Calculated properties

Y2ZrO5 (space group C2/c), neutral O vacancy (site 2 of 3), 32-atom cell by HSEsol → calculated largest energy gap near the Fermi level 3.673 eV, calculated E_LUMO − E_HOMO 1.692 eV
CrI3 (space group R-3), sheet, 1 layer by LDA → electron affinity χ 4.9 eV
monoclinic magnesium cadmium zinc oxide MgCd2ZnO4 (space group C2/m), (010) surface plane, 6.3 Å thin film by r²SCAN → mean distance to the closest neighbouring atom 2.046 Å, slab thickness between the outermost nuclei 4.858 Å, closest atom–atom distance 1.968 Å
orthorhombic Mn-Fe-Al compound MnFeAl2 (space group Cmcm) by PBEsol → cell volume per atom 12 Å³ per atom